First-principles data

r²SCAN gives the (112) surface of CsRbIr2Ta2O12 (space group Imm2) a surface energy γ of 0.90 J/m².

r2SCANh predicts that CaSn3S4 (space group R3) has a net spin moment of 0.00 Bohr magnetons per atom.

vdW-DF3-opt2 predicts that trigonal Cs$_{2}$Cl (space group P$\bar{3}$m1) has an isolated-layer ionization energy IE (work function if metallic) of 2.53 eV, a work function difference ΔΦ between the two faces of a free-standing layer of 0.00 eV, a calculated band gap shift of the free-standing single layer relative to the bulk of 0.00 eV, a total magnetic moment per area of an isolated single layer of 0 μB per nm² and an E$_{exf}$ of 16.1 meV/Å².

r2SCAN+rVV10 predicts that orthorhombic vanadium(III) oxide hydroxide (space group Cmc2$_{1}$) has a formation energy per atom of -2.08 eV/atom.

r²SCAN predicts that CsTa(BO3)2 (space group R-3m) has a net spin moment of 0.00 Bohr magnetons per atom.

r2SCAN+U predicts that rhombohedral Pt$_{2}$NiMgO$_{6}$ (space group R3) has an atomic volume of 10.5 Å^3/atom.

r2SCAN+rVV10 gives hexagonal BaAs (space group P$\bar{6}$2m) a bulk modulus of 38 GPa.

r2SCAN+rVV10 gives monoclinic CuAsTe (space group C2/c) a calculated density of 6.52 g/cm^3, an energy relative to competing phases of 39 meV atom⁻¹ and a cohesive energy of 3.23 eV/atom.